Simulation summary

We ran r2SCAN on W6Mo intermetallic (space group R-3) and found that its free-carrier plasma energy without interband screening is 7.17 eV, its minimum unscreened plasma energy over polarizations is 7.09 eV, its energy of the lowest plasmon mode is 10.43 eV, its solar absorptance α_s (opaque) is 38 %, its visible transmittance T_vis at a film thickness of 10 nm is 16 % and its width of the hyperbolic region is 0.00 eV. We ran r2SCAN+U on Rb2NaCrO4 (space group P21) and found that its E_hull is 0.0 meV per atom and its mass per unit volume is 3.69 g/cm3. When La6PdSb2 (lanthanum palladium antimonide) (space group P-62m) is calculated with r2SCAN+rVV10, the product of resistivity and electron mean free path along the least favourable axis is 50.0 ×10⁻¹⁶ Ω m² and the degree of transport spin polarisation is -4 %. We ran r2SCAN on SrPt5 (space group P6/mmm) and found that its average volume of strontium atoms by Bader partitioning is 16.9 Å3 and its average volume of platinum atoms by Bader partitioning is 19.0 Å3. When MgSb4Te7 (space group P-3m1) is calculated with HSE06, the calculated direct band gap is 0.57 eV, the calculated band gap with SOC is 0.11 eV and the calculated smallest same-k valence-to-conduction gap with SOC is 0.11 eV. When NaLiTeS3 (space group P21/m) is calculated with r2SCAN, the CBM effective mass is 0.34 m_0. When Hf3Ru4Zn intermetallic (space group P4/mmm) is calculated with r2SCAN, the calculated electronic band gap is 0.00 eV. When weberite-type Ag2MgCrF7 (space group Imma) is calculated with r2SCAN+U, the atomic volume is 13.0 A^3/atom. We ran r2SCAN on YbIrO3 (ytterbium iridium oxide) (space group Cmcm) and found that its formation energy is -2.09 eV per atom. When Ca5Sb2As2 (space group Cmce) is calculated with r2SCAN+rVV10, the stiffness matrix element C11 is 88.3 GPa, the stiffness matrix element C12 is 22.1 GPa, the stiffness matrix element C13 is 24.2 GPa, the stiffness matrix element C22 is 97.8 GPa, the stiffness matrix element C23 is 30.6 GPa and the stiffness matrix element C33 is 92.3 GPa. When Sr2YTaO6 (space group I4/m) is calculated with r2SCAN, the m_n* parallel to the (001) plane is 1.2 m_0 and the electron effective mass along the c axis is 0.56 m_0. We ran r2SCAN on CaYCuAs2 (calcium yttrium copper arsenide) (space group P6_3mc) and found that its Cu–As nearest-neighbor distance is 2.40 angstrom, its Y–As nearest-neighbor distance is 2.85 angstrom and its Ca–As nearest-neighbor distance is 2.95 angstrom. We ran r2SCAN on Ti4VH10 (titanium vanadium hydride) (space group I4/m) and found that its real part of the relative permittivity at 633 nm is -3.6 and its imaginary part of the dielectric function at 633 nm is 18. When Sr2SnS4 (strontium tin sulfide) (space group Cmmm) is calculated with r2SCAN+rVV10, the electron effective mass along the c axis is 0.23 m_0, the electron effective mass along [010] is 0.41 m_0 and the m_e*[100] is 0.45 m_0. When CsYTe2 (cesium yttrium telluride) (space group R-3m) is calculated with r2SCAN+rVV10, the CBM effective mass is 0.47 m_0. When TaFe4Ag intermetallic (space group F-43m) is calculated with r2SCAN, the real part of the relative permittivity at 633 nm is -0.24 and the imaginary part of the dielectric function at 633 nm is 24. When K2MnCrCl6 (space group I4/m) is calculated with r2SCAN+U+rVV10 shifted to the HSE06 gap, the refractive index perpendicular to the c axis at 589 nm is 1.77 and the refractive index for 589 nm light polarised parallel to the c-axis is 1.75. When Ta2Co3Si (tantalum cobalt silicide) (space group P6_3/mmc) is calculated with r2SCAN, the magnetic moment per atom is 0.07 μ_B/atom. We ran r2SCAN+rVV10 on RbCe2CuTe4 (rubidium cerium copper telluride) (space group Cmcm) and found that its electron occupation of the 4p subshell per rubidium atom is 6.0, its occupied Rb 4p band center relative to the valence band maximum is -11.40 eV, its electron occupation of the 5d subshell per cerium atom is 1.9, its electron occupation of the 4f subshell per cerium atom is 1.3, its occupied Ce 4f band center relative to the valence band maximum is -0.14 eV and its electron occupation of the 3d subshell per copper atom is 9.8. When La2RhAu intermetallic (space group R-3m) is calculated with r2SCAN, the real part of the relative permittivity at 633 nm is -9.6 and the imaginary part of the dielectric function at 633 nm is 21. We ran r2SCAN+U+rVV10 on TlMnCl3 (thallium manganese chloride) (space group Pnma) and found that its magnetic moment per atom is 0.00 μ_B/atom. We ran r2SCAN+rVV10 on SrMnGaP (strontium manganese gallium phosphide) (space group P4/nmm) and found that its V_zz at the Sr nucleus is -4.88 ×10²¹ V/m², its asymmetry parameter of the electric field gradient at Sr is 0.00, its magnitude of e²qQ/h at the Sr site is 36.0 MHz, its highest-frequency Sr NQR line is 6.00 MHz, its V_zz at the Mn nucleus is 1.63 ×10²¹ V/m² and its asymmetry parameter of the electric field gradient at Mn is 0.00. We ran r2SCAN+rVV10 on Ba2Cd2As3 (barium cadmium arsenide) (space group C2/m) and found that its E_hull is 0.0 meV per atom, its crystal binding energy relative to isolated atoms is 3.30 eV per atom and its mass per unit volume is 6.00 g/cm3. We ran r2SCAN on MgHf2Zr3N6 (space group C2/m) and found that its visible transmittance T_vis at a film thickness of 10 nm is 67 %, its width of the hyperbolic region is 0.00 eV and its average interband contribution to Im(ε) in the 800–2500 nm range is 23.